Calculations on interstitial vanadium in diamond cubic Si (charge +1, spin 2, about D2d symmetry, nucleus: Si with 4 Si at 2.35 to 2.36 Å, 4.52 Å from the atom with the most spin, mean of 8 alike) with hybrid DFT (HSE06) (remark: the ground state is unsure; the isotropic part lacks core polarization) yield an isotropic hyperfine interaction with the ²⁹Si nucleus of -3.44 MHz and a silicon-29 dipolar hyperfine coupling constant (A∥ − A_iso)/2 of -0.13 MHz.
With DD-PBE0 on HSE06 geometries, we obtain for Ni at the Si position (Ni_Si) in 4H-SiC (4H polytype, charge 0, spin 1, on the hexagonal site of Si, about Cs symmetry, nucleus: Si with 4 C at 1.87 to 1.89 Å, 3.11 Å from the atom with the most spin, mean of 2 alike) (remark: the isotropic part lacks core polarization) an isotropic hyperfine interaction with the ²⁹Si nucleus of -7.41 MHz and a silicon-29 dipolar hyperfine coupling constant (A∥ − A_iso)/2 of -0.81 MHz.